Calculated properties

When an O atom (bonded to 2 Ga and 1 Zn at 1.82 to 2.10 Å) in amorphous form of InGaZnO4 (sample 2, generated by quenching, no defect introduced) is calculated with r2SCAN with semicore states (remark: such values missed their lab check; a learned potential made the glass), the ¹⁷O quadrupole coupling constant (C_Q) is 4.75 MHz.